Calculated properties

[DFT-r2SCAN] Ti8CN2 [C2/m]: field gradient Vzz (C) = 0.33 ×10²¹ V/m², field gradient's asymmetry (C) = 0.24, field gradient Vzz (N) = 2.67 ×10²¹ V/m², field gradient's asymmetry (N) = 0.12, quadrupole coupling size (N) = 1.32 MHz, highest NQR line (N) = 1.03 MHz
[DFT-r2SCAN] Mn₅CuAl₆ [Cmmm]: formation energy = -0.30 eV per atom
[DFT-r2SCAN] PdInGe [F-43m]: volume = 19.9 Å³ per atom
[r2SCAN+rVV10] C₁₀H₂₄Cl₄CuN₄S₂ [P-1]: electron mass (along b) = 43 m_e
[r2SCAN+U] CaZnMn₃Si₅O₁₅ [P-1]: quadrupole coupling size (Zn) = 26.9 MHz, highest NQR line (Zn) = 7.73 MHz
[DFT-HSE06] K2FeC4O4 [Fddd]: computed band gap = 4.64 eV
[r2SCAN+rVV10] C₆H₁₂ClCuNO₅ [Cc]: electrons per atom (filled shells, N 2p) = 3.7, band centre from the valence band top (filled shells, N 2p) = -5.66 eV, electrons per atom (filled shells, H 1s) = 0.6, band centre from the valence band top (filled shells, H 1s) = -5.71 eV, electrons per atom (filled shells, Cu 3d) = 9.3, band centre from the valence band top (filled shells, Cu 3d) = -1.97 eV
[DFT-r2SCAN] FeCo3Pt4 [Pmma]: mean Bader charge (Fe) = 0.86 e, mean Bader charge (Co) = 0.55 e, mean Bader charge (Pt) = -0.63 e
[DFT-HSE06] C9H11FN2O5 [P21]: computed band gap = 4.62 eV
[r2SCAN+rVV10] KCuPuSeS₂ [P2₁/m]: magnetisation = 0.32 T, spin polarisation at Fermi level = 76 %
[DFT-r2SCAN] V₂Ni₉As [P4/mmm]: mean spins with what they induce (V) = 0.91 μB
[DFT-r2SCAN] MoNiAs₂ [P6₃/mmc]: states at the Fermi level = 0.32 per eV per atom
[DFT-r2SCAN] LaIrSn₃ [I4mm]: plasma frequency = 3.22 eV, rms Fermi velocity = 5.67 ×10⁵ m/s, resistivity times mean free path = 27.7 ×10⁻¹⁶ Ω m², lowest plasma frequency = 3.08 eV, highest plasma frequency = 3.49 eV, resistivity times mean free path along best axis = 22.1 ×10⁻¹⁶ Ω m²
[DFT-r2SCAN] Y₄Mg₃Cu [P4/mmm]: colour CIELAB (L*) = 77, colour CIELAB (a*) = 2, colour CIELAB (b*) = 2, colour CIELAB (C*) = 3
[r2SCAN+U] Cd₂MnNpO₆ [R-3]: electron density of states mass = 2.1 m_e, effective density of conduction states at 300 K = 7.4e+19 per cm³, distance to the next conduction band of its spin = 0.27 eV, distance to the conduction bottom of the other spin = 0.43 eV, hole mass = 1.4 m_e, hole density of states mass = 2.0 m_e
[DFT-r2SCAN] AgBi(SO₄)₂ [R-3]: electrons per atom (filled shells, S 3p) = 1.2, band centre from the valence band top (filled shells, S 3p) = -6.54 eV, electrons per atom (filled shells, O 2p) = 4.9, band centre from the valence band top (filled shells, O 2p) = -3.41 eV
[r2SCAN+rVV10] RaUBr₆ [Cc]: mean Bader charge (Ra) = 1.63 e, mean Bader charge (U) = 2.21 e, mean Bader charge (Br) = -0.64 e
[r2SCAN+U] K₂CeReO₆ [P4mm]: sizes of spin moments (with spin-orbit coupling, Ce) = 0.19 μB, sizes of spin moments (with spin-orbit coupling, Re) = 0.20 μB
[DFT-r2SCAN] RbY(SeO₃)Cl₂ [P-1]: electron mass (at 3° from b) = 3.6 m_e, electron mass (at 4° from a) = 4.5 m_e
[r2SCAN+rVV10] Y₈Sn₃SbTe₄ [R-3m]: permittivity at 633 nm (ε1) = 6.2, permittivity at 633 nm (ε2) = 12
[DFT-r2SCAN] BaPt₂ZnGa [I-4m2]: electrons per atom (filled shells, Ga 4s) = 1.5, band centre from the Fermi level (filled shells, Ga 4s) = -6.44 eV, electrons per atom (filled shells, Ga 4p) = 2.3, band centre from the Fermi level (filled shells, Ga 4p) = -3.56 eV
[DFT-r2SCAN] CaFe2Si2 [I4/mmm] (remark: With all its spins parallel, the crystal lies 7.2 meV per spin above this order in r2SCAN, which is far more than in the model. So its spins don't follow the model, and none of these values can be relied on): mean spins with what they induce (Fe) = 2.23 μB
[DFT-r2SCAN] Cs₂AgYF₆ [Fm-3m]: distance to the next valence band = 0.00 eV
[DFT-r2SCAN] La₂NiRh₃ [R-3m]: unscreened plasma energy of free electrons = 3.35 eV, least unscreened plasma energy over polarisations = 3.20 eV, lowest plasmon = 10.65 eV, plasmonic quality −ε1/ε2 at 633 nm = 0.23, sunlight absorbed by an opaque piece = 40 %, daylight through a 10 nm film = 22 %
[DFT-r2SCAN] CaNiIn [Pnma]: permittivity at 633 nm (ε1) = -4.1, permittivity at 633 nm (ε2) = 14
[DFT-r2SCAN] PdCuZn2 [Fm-3m]: plasma frequency = 9.13 eV, rms Fermi velocity = 12.1 ×10⁵ m/s, resistivity times mean free path = 7.15 ×10⁻¹⁶ Ω m²
[r2SCAN + SOC] Rb₃AgNp₂O₉ [P-3m1]: r2SCAN gap with the coupling = 0.21 eV
[DFT-r2SCAN] MgZnCo₄S₈ [F-43m]: energy above hull = 40 meV/atom, cohesive energy = 3.97 eV/atom, density = 4.27 g/cm³
[r2SCAN+U] CrNpO₄(OH)₂ [P-1]: computed least direct gap = 0.64 eV, computed band gap with spin-orbit coupling = 0.47 eV
[DFT-r2SCAN] Hf5NbC5 [C2/m]: unscreened plasma energy of free electrons = 3.70 eV, least unscreened plasma energy over polarisations = 3.50 eV, lowest plasmon = 21.59 eV, sunlight absorbed by an opaque piece = 50 %, daylight through a 10 nm film = 29 %, width of hyperbolic range = 0.00 eV
[r2SCAN+rVV10] Hg₃S₂ [Fdd2]: nearest neighbours (Hg–S) = 2.38 Å, nearest neighbours (Hg–Hg) = 3.18 Å
[r2SCAN shifted to the HSE06 gap] KAl₂VO₆ [C2/c]: refractive index at long wavelengths = 1.77, electronic permittivity = 3.15, refractive index at 589 nm = 1.81, birefringence at long wavelengths = 0.024, birefringence at 589 nm = 0.026, Abbe number = 29